formula  symmetry  functional  result
TiTaSi4  F222  PBE  density 6.546 g/cm³; mean distance to the nearest neighbour 2.550 Å; lattice constant a 4.814 Å; lattice constant b 8.328 Å; lattice constant c 8.635 Å; mean distance from the Ta site to its 10 nearest neighbours 2.706 Å
Ag2LiCl6  P321  PBEsol  density 3.779 g/cm³; mean distance to the nearest neighbour 2.418 Å; lattice constant a 6.256 Å; lattice constant c 5.644 Å; mean distance from the Cl site to its first shell of neighbours 2.435 Å